Within r²SCAN, tetragonal PtAg₃ (I4/mmm, tetragonal) is found to have a rigidity modulus of 38 GPa and a modulus of elasticity in tension of 105 GPa. hexagonal ThPt₃ (P6₃/mmc, hexagonal) was studied in r²SCAN, where its compression modulus equals 189 GPa. ZrMn6AlSn5 (P-6m2) was studied in r²SCAN, where its energy cost of the most favourable interchange of two atoms of different species equals 0.06 eV. The (001) facet of monoclinic Li₂PrNdTe₄ (P2/m, monoclinic) was studied in r²SCAN, where its surface energy γ equals 0.3 J/m2. Within the study of a defect in HSE06 (with r2SCAN's lattice and size correction), substitutional Sn on the Sc site in orthorhombic YScS₃ (Pnma, orthorhombic) is found to have a HSE06 depth of the Sn donor level below the CBM of 1.02 eV, a HSE06 acceptor ionisation energy of the defect, measured from the top of the valence band of 1.78 eV and a HSE06 depth of the defect's deepest level from the nearer band edge of 1.02 eV. The (110) surface of Th3Rh3Sb4 (I-43d) was studied in r²SCAN, where its ΔE_ads of undissociated CH₄ at the r²SCAN level equals -0.28 eV. Within r²SCAN, Ta2V4O15 (P4/n) is found to have a rigidity modulus of 44 GPa and a modulus of elasticity in tension of 99 GPa. orthorhombic CuZnSeCl (Pmmn, orthorhombic) was studied in HSE06+D3, where its calculated min. direct gap equals 1.26 eV, its calculated electronic band gap E_g with SOC included equals 1.25 eV, its calculated density equals 4.99 g/cc and its decomposition energy (negative if stable) equals 84 meV per atom. tetragonal ordered Cs₀.₅K₀.₅LaMg₄Al₄N₈ (I4/m, tetragonal) (NSP calculation) was studied in r²SCAN, where its rigidity modulus equals 82.1 GPa and its modulus of elasticity in tension equals 203 GPa. trigonal HfCoRu₂Al₂ (P-3m1, trigonal) was studied in r²SCAN, where its magnetic moment equals 0.0 μ_B/atom. Within r2SCAN+rVV10, triclinic GdIn₁₇As₆Se₃₆ (P1, triclinic) is found to have a cell volume per atom of 26 Å^3/atom. Within r2SCAN+rVV10, orthorhombic calcium silicon nitride is found to have a magnetic moment of 0.0 μ_B/atom. Within r²SCAN, the (010) facet of orthorhombic TaRhPt (Pnma, orthorhombic) is found to have a surface energy γ of 2.0 J/m2. monoclinic CsC₄Bi₂Se (P2/m, monoclinic) was studied in r2SCAN+rVV10, where its calculated density equals 6.00 g/cc, its decomposition energy (negative if stable) equals 59 meV per atom, its cohesive energy per atom equals 5.20 eV atom⁻¹ and its density of states at the Fermi energy equals 0.11 per eV per atom. Within r2SCAN, harmonic, rhombohedral Si₅O(AsO₄)₆ (R-3, rhombohedral) is found to have a lowest Γ-point optical phonon frequency (r2SCAN, negative if imaginary) of 92 cm-1, a r2SCAN wavenumber of the highest optical mode at Γ excluding the non-analytical term of 1176 cm-1, a lowest wavenumber of the cell-doubling phonons calculated with r2SCAN (negative if imaginary) of 55 cm-1, a r2SCAN most negative phonon frequency (0 if no imaginary modes) of 0 cm-1, a maximum phonon frequency (r2SCAN) of 1197 cm-1 and a phonon DOS centroid (r2SCAN) of 495 cm-1. tetragonal NaTa₄Ni₂₀Cu₄Te₄ (P4/mmm, tetragonal) was studied in r²SCAN, where its cell volume per atom equals 15 Å^3/atom. Within r2SCAN+rVV10, monoclinic Sc₃MoN₄ (P2/c, monoclinic) is found to have a magnetic moment of 0.0 μ_B/atom. orthorhombic K₂MgO₂ (Ibam, orthorhombic) was studied in r²SCAN, where its formation energy per atom equals -1.9 eV atom⁻¹. orthorhombic Mg₂V₄B₉ (Cmcm, orthorhombic) was studied in r²SCAN, where its cell volume per atom equals 9 Å^3/atom. The (101) facet of orthorhombic VCrB₈ (Pmmm, orthorhombic) (NSP calculation) was studied in r²SCAN, where its work function Φ equals 5.0 eV. The (041) facet of orthorhombic Pd₄PtIn₂Al (Pbam, orthorhombic) was studied in r2SCAN+rVV10, where its surface energy γ equals 1.5 J/m2. Within r²SCAN, inverse Heusler Mn₂NiAl is found to have a compression modulus of 112 GPa. trigonal NaTaTe₂ (P31m, trigonal) was studied in HSE, where its calculated energy gap equals 0.8 eV. The (211) facet of orthorhombic CaNiIr (Imma, orthorhombic) (NSP calculation) was studied in GGA-PBEsol, where its surface energy γ equals 1.7 J/m2.